Calculated properties

ordered In0.25Ga0.75N [#156], n-type carriers
functional: HSE06 + spin-orbit coupling
Seebeck coefficient at 600 K and a carrier concentration of 1e+18 cm⁻³: -360 μV/K
Seebeck coefficient at 600 K and a carrier concentration of 1e+19 cm⁻³: -176 μV/K
Seebeck coefficient at 600 K and a carrier concentration of 1e+20 cm⁻³: -55 μV/K

CsClO3 [R3m], holes
functional: HSE06 + spin-orbit coupling
Seebeck coefficient at 600 K and a carrier concentration of 1e+18 cm⁻³: 755 μV/K
Seebeck coefficient at 600 K and a carrier concentration of 1e+19 cm⁻³: 556 μV/K
Seebeck coefficient at 600 K and a carrier concentration of 1e+20 cm⁻³: 359 μV/K
Seebeck coefficient at 600 K and a carrier concentration of 1e+21 cm⁻³: 170 μV/K

ordered In0.5Al0.5Sb [#160], p-type transport
functional: r2SCAN + spin-orbit coupling
remark: The undoped crystal's own electrons and holes change the coefficient by 10 μV/K or more up to 10¹⁸ per cm³ at 900 K, and the second set's often at heavier doping and lower temperature too. Those values hang on the gap, and on giving electrons and holes the same relaxation time. r2SCAN usually makes a gap too narrow. HSE06 gives these bands a gap of 0.91 eV
Seebeck coefficient at 600 K and a carrier concentration of 1e+18 cm⁻³: 468 μV/K
Seebeck coefficient at 600 K and a carrier concentration of 1e+19 cm⁻³: 283 μV/K
Seebeck coefficient at 600 K and a carrier concentration of 1e+20 cm⁻³: 142 μV/K

Ca4Te2SeS [#10], n-type carriers
functional: HSE06 + spin-orbit coupling
Seebeck coefficient at 600 K and a carrier concentration of 1e+18 cm⁻³: -576 μV/K
Seebeck coefficient at 600 K and a carrier concentration of 1e+19 cm⁻³: -379 μV/K
Seebeck coefficient at 600 K and a carrier concentration of 1e+20 cm⁻³: -191 μV/K
Seebeck coefficient at 600 K and a carrier concentration of 1e+21 cm⁻³: -58 μV/K

high-temperature Ru2Ge3, p-type transport
functional: r2SCAN + spin-orbit coupling
remark: The undoped crystal's own electrons and holes change the coefficient by 10 μV/K or more up to 10¹⁸ per cm³ at 600 K and up to 10¹⁹ at 900 K, and the second set's often at heavier doping and lower temperature too. Those values hang on the gap, and on giving electrons and holes the same relaxation time. HSE06 gives these bands a gap of 0.78 eV
Seebeck coefficient at 600 K and a carrier concentration of 1e+18 cm⁻³: 344 μV/K
Seebeck coefficient at 600 K and a carrier concentration of 1e+19 cm⁻³: 246 μV/K
Seebeck coefficient at 600 K and a carrier concentration of 1e+20 cm⁻³: 92 μV/K

BaAg2SnSe2S2 [C2], electrons
functional: HSE06 + spin-orbit coupling
Seebeck coefficient at 600 K and a carrier concentration of 1e+18 cm⁻³: -427 μV/K
Seebeck coefficient at 600 K and a carrier concentration of 1e+19 cm⁻³: -235 μV/K
Seebeck coefficient at 600 K and a carrier concentration of 1e+20 cm⁻³: -84 μV/K

GaV3O9 [C2/c], electrons
functional: r2SCAN + spin-orbit coupling
Seebeck coefficient at 600 K and a carrier concentration of 1e+18 cm⁻³: -747 μV/K
Seebeck coefficient at 600 K and a carrier concentration of 1e+19 cm⁻³: -549 μV/K
Seebeck coefficient at 600 K and a carrier concentration of 1e+20 cm⁻³: -351 μV/K
Seebeck coefficient at 600 K and a carrier concentration of 1e+21 cm⁻³: -154 μV/K

K3LiP2O7 [#20], n-type carriers
functional: r2SCAN + spin-orbit coupling
Seebeck coefficient at 600 K and a carrier concentration of 1e+18 cm⁻³: -499 μV/K
Seebeck coefficient at 600 K and a carrier concentration of 1e+19 cm⁻³: -304 μV/K
Seebeck coefficient at 600 K and a carrier concentration of 1e+20 cm⁻³: -130 μV/K

corundum-type Mg4Nb2O9, p-type transport
functional: r2SCAN + spin-orbit coupling
Seebeck coefficient at 600 K and a carrier concentration of 1e+18 cm⁻³: 811 μV/K
Seebeck coefficient at 600 K and a carrier concentration of 1e+19 cm⁻³: 613 μV/K
Seebeck coefficient at 600 K and a carrier concentration of 1e+20 cm⁻³: 415 μV/K
Seebeck coefficient at 600 K and a carrier concentration of 1e+21 cm⁻³: 218 μV/K

gold(I) chloride [#141], n-type carriers
functional: r2SCAN + spin-orbit coupling
Seebeck coefficient at 600 K and a carrier concentration of 1e+18 cm⁻³: -363 μV/K
Seebeck coefficient at 600 K and a carrier concentration of 1e+19 cm⁻³: -179 μV/K
Seebeck coefficient at 600 K and a carrier concentration of 1e+20 cm⁻³: -63 μV/K

ScNbNi2Sn2 [#160], n-type carriers
functional: HSE06 + spin-orbit coupling
Seebeck coefficient at 600 K and a carrier concentration of 1e+18 cm⁻³: -472 μV/K
Seebeck coefficient at 600 K and a carrier concentration of 1e+19 cm⁻³: -459 μV/K
Seebeck coefficient at 600 K and a carrier concentration of 1e+20 cm⁻³: -267 μV/K
Seebeck coefficient at 600 K and a carrier concentration of 1e+21 cm⁻³: -96 μV/K

cesium hexachlorotitanate [#225], p-type transport
functional: r2SCAN + spin-orbit coupling
Seebeck coefficient at 600 K and a carrier concentration of 1e+18 cm⁻³: 806 μV/K
Seebeck coefficient at 600 K and a carrier concentration of 1e+19 cm⁻³: 608 μV/K
Seebeck coefficient at 600 K and a carrier concentration of 1e+20 cm⁻³: 410 μV/K
Seebeck coefficient at 600 K and a carrier concentration of 1e+21 cm⁻³: 212 μV/K